[GGA-PBEsol] LuYIr₂ (Fm3̄m): magnetic moment per atom = 0.00 μ_B/atom